First-principles data

| Crystal | Space group | System | Method | Remark | Result | experimental value |
|---|---|---|---|---|---|---|
| InGaZnO₄ quenched into the amorphous state at 270 K ps⁻¹ | - | O atom (bonded to 2 In and 1 Ga at 1.83 to 2.12 Å), defect-free, melt-quenched sample 2 | HSE06 on r2SCAN geometries | such values missed their lab check; a learned potential made the glass | ¹⁷O quadrupole coupling C_Q (eQV_zz/h) 4.95 MHz | - |
| gas-phase dissociative electron attachment e⁻ + SnMe(NMe2)2 → SnMe(NMe2) + NMe2⁻ | - | - | ωB97M-V//ωB97X-D3(BJ) | not checked against measurements | thermodynamic threshold energy at 0 K 0.54 eV | - |
| Mg in place of one Al atom 2.1 Å below the Al/Co-terminated CoAl(110) surface | - | - | rev-vdW-DF2 | this method missed its lab check on pure metals | energy to replace one aluminum atom with magnesium using the elemental solids as reservoirs 1.62 eV; solute segregation energy (zero at the corresponding site 4.1 Å deep, negative where this site is more stable) 0.15 eV | - |
| bare monoclinic HfO2(-111) | - | ordered monolayer of the carboxylic acid C12H22O2 (R-COOH → RCOO* + H*, R = undec-10-enyl, H* on a surface anion), 4.58 molecules per nm², 2 per cell | BEEF-vdW on rev-vdW-DF2 geometries | not checked against measurements | monolayer formation energy per molecule from the uncoated substrate and the vapor (negative values favorable) -2.09 eV | - |
| gaseous InI2⁺ | - | singlet, cation of: indium diiodide | ωB97X-D3(BJ) | - | In(center)–I(ligand) distance 2.504 Å; θ(I–In–I) 180 degrees | - |
| an O vacancy with added F near the interface of amorphous HfO2 on amorphous In2O3 | - | 5.4 Å into the amorphous HfO2 from interface 1 | r2SCAN | one site in one model; a nearby site is lower; a lower state of another sort isn't counted; a lower structure may be missing; not checked against measurements | energy gain on capture of a free F atom (positive if bound), Fermi level at the a-In₂O₃ valence band maximum 4.44 eV; F binding energy with E_F at midgap of a-In₂O₃ (free-atom reference, positive = bound) 5.01 eV; binding energy E_b referenced to an isolated F atom, positive for a bound state, for the Fermi level at the conduction band minimum of amorphous In₂O₃ 5.57 eV | - |
| PbTiO₃(001) thin-film capacitor (polar tetragonal P4mm phase) with TiN(001) electrodes at zero bias (short circuit) | - | 16 cation planes thick, ending in TiO2 below and PbO above, rock-salt TiN strained to fit the film, abrupt single-domain model, polarized toward the top interface | r2SCAN+rVV10 | not checked against measurements | mean out-of-plane polar shift between the cation and anion sublattices in the bulk 0.41 Å | - |
| reaction Mo((CH3)3CN)Cl* → Mo((CH3)3CN)* + Cl* on Mo(110) | - | - | optB88-vdW//rev-vdW-DF2 | this method puts whole depositions too far uphill; a bond is so stretched that an adsorbate may be little more than its pieces; a ligand is bound by another atom than usual | energy change of the surface reaction, each species adsorbed on its own -0.28 eV | - |
| cubic copper | Fm3̄m | tensile axis [111], superimposed isotropic tension held at 2 GPa, remaining stresses relaxed, with the hydrostatically expanded crystal as the stress and strain reference | PBEsol | past the first instability in r2SCAN | tensile stress (true) at 12.5% extension 19.5 GPa; tensile stress (true) at 15% extension 21.4 GPa; tensile stress (true) at 17.5% extension 22.6 GPa; tensile stress (true) at 20% extension 23.4 GPa; tensile stress (true) at 22.5% extension 23.7 GPa; tensile stress (true) at 25% extension 23.6 GPa | - |
| Si(110) surface covered with adsorbed chlorine | - | reaction GeH2(g) + Cl* → GeH2Cl* (insertion in a surface bond) at a surface Si atom, slab model with a 1.25 nm² lateral cell | ωB97M-V//r2SCAN+rVV10 | not checked against measurements; includes the strain of a crowded layer | activation energy from the adsorbed state 0.72 eV; relative energy of the transition state (zero = separated reactants) 0.31 eV; ΔE‡_rev 0.49 eV; overall reaction barrier, maximum energy rise from any state to a subsequent state 0.72 eV | - |
| a-SiO₂ with a surface OH coverage of 4.1 per nm² | - | reaction O-H* + HfCp2Cl2 → O-Hf(C5H5)2Cl* + HCl (HfCp2Cl2 = dichlorobis(cyclopentadienyl)hafnium), lateral cell area 1.45 nm², under 10 Pa of gas | transition-state theory on HSE06-D3(BJ)//r2SCAN+rVV10 | r2SCAN+rVV10 missed its lab check on sticking probabilities; a lower path may exist; one patch of a glass that a learned potential made; the adsorbed and transition states count from slightly different forms of the surface; the slab has a lower form | log10 of net reaction events per site per second at 150 °C, disregarding competing reactions -0.2; log10 of net reaction events per site per second at 250 °C, disregarding competing reactions 1.2; log10 of net reaction events per site per second at 350 °C, disregarding competing reactions 0.5; log10 of net reaction events per site per second at 450 °C, disregarding competing reactions 0.0 | - |
| NH₂/NH-terminated β-Si₃N₄(0001) (6.0 NH₂/nm², 6.0 NH/nm²) | - | etch step (*N)2(*NH)Si(OCH3) + HF(g) → (*N)2SiF(OCH3)···*NH2 (HF adding across the Si-N back bond (to *NH)), simulation box with 1.50 nm² in-plane area | transition-state theory on HSE06-D3(BJ)//r2SCAN+rVV10 with a ωB97M-V cluster correction | r2SCAN+rVV10 missed its lab check on barriers | log10(r/s⁻¹) for barrier crossing per vacant site from the gas at 1 Torr and 250 °C -5.7; log10(r/s⁻¹) for barrier crossing per vacant site from the gas at 1 Torr and 600 °C -2.5; decadic logarithm of the barrier-crossing rate constant in s⁻¹ from the adsorbed state at 25 °C -13.3; decadic logarithm of the barrier-crossing rate constant in s⁻¹ from the adsorbed state at 250 °C -2.3; decadic logarithm of the barrier-crossing rate constant in s⁻¹ from the adsorbed state at 600 °C 3.6 | - |
| CoSi | P213 | C trapped at a vacancy of Co, C next to 2 Co and 4 Si, including the vacancy's formation, C taken from CH4 with release of H2, removed Co referred to the pure element | PBEsol on rescaled r2SCAN geometries | not checked against measurements | heat of solution without zero-point correction 6.34 eV; solution energy including r2SCAN zero-point energy 5.79 eV | - |
| orthorhombic dinickel silicide (001) surface | Pnma | outer planes as cut: Ni/Ni/Si/Ni at depths of 0.0/0.7/1.3/1.7 Å, axes: 5.0 × 3.7 × 7.0 Å | r2SCAN+rVV10//rev-vdW-DF2 | not checked against measurements | WF 4.75 eV | Ni2Si (Pnma): work function = 4.9 eV |
| 4H-silicon carbide | - | O-C pair (O_C–C_Si), 4H polytype, charge 0, on the Si site with 4 C at 1.88 to 1.89 Å and the C site with 4 Si at 1.88 to 1.90 Å, atom: O with 3 Si at 1.83 to 1.84 Å, part of the defect | r2SCAN ΔSCF | such values missed their lab check | O 1s XPS chemical shift vs. O on the C site (q = +2) -1.17 eV; initial-state term of ΔE_B(O 1s) (reference: O on the C site, defect charge +2) -1.70 eV; final-state contribution to the O 1s core-level shift relative to O on the C site in charge state +2 0.53 eV | - |
| MgF₂ surface with (110) orientation | - | reaction MgCl* + F* + SiCl4(g) → MgCl2* + SiFCl3(g) at a top Mg atom (originally bonded to 5 F), periodic surface cell, 1.58 nm² in area | HSE06-D3(BJ)//r2SCAN+rVV10 | not checked against measurements; a state may be metastable | reaction energy of the ligand uptake step -0.28 eV | - |
| cubic titanium nitride | Fm3̄m | compressed along the [100] axis, cell otherwise free to relax | r2SCAN | - | stiffness of the softest long-wavelength acoustic mode at 12% compressive strain 82.9 GPa | - |
| a-Al₂O₃ with a surface OH coverage of 7.2 per nm² | - | MoO2Cl2 adsorbed on a full inhibitor layer of methanesulfonic acid (bound by MeSO3H + OH* → CH3SO3* + H2O; 3.6 per nm²), 1.11 nm² of surface per supercell | transition-state theory on optB88-vdW//r2SCAN+rVV10 | not checked against measurements; one patch of a glass that a learned potential made; the slab has a lower form; with estimated vibrations | Arrhenius activation energy for molecular desorption (400 °C) 0.79 eV; log10(k_des/s⁻¹) for molecular desorption at 250 °C 9.7; log10(k_des/s⁻¹) for molecular desorption at 400 °C 11.4; log10(k_des/s⁻¹) for molecular desorption at 550 °C 12.5 | - |
| alpha-molybdenum disilicide | I4/mmm | substitutional Sn impurity at the Si site (Sn_Si) | PBEsol | not checked against measurements | defect relaxation volume 9.0 Å3; rate of change of formation energy with (001) in-plane biaxial tensile strain -173 meV/%; ∂E_form/∂ε for [100] uniaxial loading with free lateral relaxation, tensile strain positive -64 meV/% | - |
| amorphous In-Ga oxide (In:Ga = 1:2) | - | Ga atom (bonded to 5 O; 2.93 Å from the defect) at interstitial H (charge -1; as a hydroxyl; nearest metals Ga at 2.5 Å, In at 2.6 Å, Ga at 2.6 Å, In at 2.8 Å and Ga at 2.9 Å) | r2SCAN | such values missed their lab check; a learned potential made the glass; metals trap two of the electrons, and in HSE06 such forms are almost never as stable as charge +1; includes a lasting rearrangement of the glass | nuclear quadrupole coupling constant C_Q of ⁷¹Ga 19.6 MHz; quadrupolar asymmetry parameter η_Q 0.83 | - |
| cyclo[CH(CH₃)CH₂CH₂CH₂CH₂]_ads → cyclo[C(CH₃)CH₂CH₂CH₂CH₂]_ads + H_ads at the rhodium (211) surface | - | - | harmonic transition-state theory on rev-vdW-DF2 | this method missed its lab check on barriers | log10 k_fwd (s⁻¹) at 200 °C 9.8; log10 k_fwd (s⁻¹) at 300 °C 10.2; log10 k_fwd (s⁻¹) at 400 °C 10.6; log10 k_b (s⁻¹ per site, unit coverages) at 300 °C 6.7; log10 of the reactive sticking coefficient at 300 °C -0.1 | - |
| magnesium oxide | - | H-vacancy pair (Hᵢ–V_Mg), charge -1, atom: Mg with 6 O at 1.99 to 2.11 Å, 4.2 Å from the defect | r2SCAN ΔSCF | such values missed their lab check, which had only other elements; the frozen core may make Mg's shifts 10 to 20% too large | Mg 2p XPS chemical shift relative to the defect-free host -0.67 eV; initial-state contribution to the Mg 2p core-level shift relative to the perfect crystal -0.65 eV; final-state contribution to the Mg 2p core-level shift relative to the perfect crystal -0.02 eV | - |
| NiCl2(10-14) | - | reaction Ni(PMe3)2* + 2 Cl* → Ni vacancy + NiCl2(PMe3)2(g) at a top Ni atom (originally bonded to 5 Cl), 1.44 nm² cell | RPBE//r2SCAN+rVV10 | not checked against measurements; another spin state is close in energy; its electronic state is in doubt | desorption energy of the volatile etch product -0.43 eV | - |
| hydrogenated amorphous silicon carbonitride (SiCN:H) with 21% H (modelled as Si46N32C26H28) | - | reaction Si-N + HF → Si-F + H-N of one molecule with one Si-N bond, at one 1.81 Å bond picked for a low transition state, with the attacked Si bonded to 2 N and 2 C, and the leaving N to 3 Si at angles of 95° and 130° to the bond | r2SCAN+rVV10 | the glass is a bond-switching model; this glass's gap and easiest reactions may be those of defects | computed E_g (Γ point, unreacted cell without the molecule) 3.06 eV; computed cell bandgap at the Γ point with the molecule adjacent, prior to reaction 3.06 eV; computed HOMO–LUMO gap of the product cell at Γ 3.10 eV | - |
| B1-phase AlN with Zn occupying 33.3% and Ta occupying 16.7% of cation sites | - | zero pressure, one Al₂₄Zn₁₆Ta₈N₄₈ SQS | r2SCAN+rVV10 | - | cell volume normalized per cation site 18.77 Å3 | - |
| CH₃CO* dissociation into CH₃* and CO* on Ni(111) | - | - | RPBE//rev-vdW-DF2 | - | transition-state energy relative to the adsorbed reactant 0.98 eV | - |
| gaseous AlCl(OiPr) | - | name: chloro(isopropoxo)aluminium | ωB97X-D3(BJ) | - | zero-point energy 2.738 eV | - |
| slab model of the monoclinic ZrO₂ (011) surface (P21/c, free-standing, 8 cation layers) | - | zero adsorbate coverage | one-shot HSE06 on r2SCAN+rVV10 orbitals and geometries | this method missed its lab check; the k-mesh can miss a band edge | ionization energy from the bulk VBM averaged over both surfaces 7.01 eV | - |
| cubic boron nitride | F4̄3m | shear plane (111), shear direction [112̄], remaining stresses zero | PBEsol | not checked against measurements | engineering shear strain γ at the ideal shear strength 35 % | - |
| pristine ruthenium (0001) substrate | - | C atom (bonded to H and 2 C, and to 2 Ru of the surface; one of 2 alike) of intact adsorbed RuCp2, areal coverage of 0.99 per square nanometer | r2SCAN ΔSCF on r2SCAN+rVV10 geometries | not checked against measurements; partly dissociated, with a bond stretched by over 18%; at best metastable, as a reacted form is lower | C 1s XPS chemical shift vs. C bonded to H, 2 C and Ru in RuCp2 vapor with the work function of the adsorbate-free surface added -0.47 eV; initial-state part of the C 1s shift (relative to C bonded to H, 2 C and Ru in gaseous RuCp2, after adding the adsorbate-free surface's work function) 2.24 eV; final-state (screening) part of the C 1s shift (relative to C bonded to H, 2 C and Ru in gaseous RuCp2, after adding the adsorbate-free surface's work function) -2.71 eV | - |
| Si₂Cl₆/C54-TiSi₂(111) (Si-terminated) | - | - | detailed balance with unit sticking on rev-vdW-DF2 | this method missed its lab check on binding energies | lg(k_des/s⁻¹) at T = 200 °C 12.4; lg(k_des/s⁻¹) at T = 300 °C 13.1; lg(k_des/s⁻¹) at T = 400 °C 13.6 | - |
| monoclinic (P21/c) HfO2 with Sn on 25% of the cation sites | - | stress-free, one quasi-random Hf24Sn8O64 cell | r2SCAN+rVV10 | - | monoclinic β angle 97.9 degrees; cell volume normalized per cation site 34.60 Å3 | - |